{"compound": "zinc-blende InP", "space_group": "F-43m", "system": "Ir on In's site, charge +2", "method": "r2SCAN", "remark": "such values missed their lab check, which had only other elements; one k-point can split like atoms by about 0.3 eV", "initial-state P 2p BE shift vs. the perfect crystal (avg. of 4 atoms, 2.3 Å from defect center) [eV]": 1.22, "initial-state In 3d BE shift vs. the perfect crystal (avg. of 8 atoms, 4.1 Å from defect center) [eV]": 0.51, "initial-state In 3d BE shift vs. the perfect crystal (avg. of 3 atoms, 4.2 Å from defect center) [eV]": 0.52}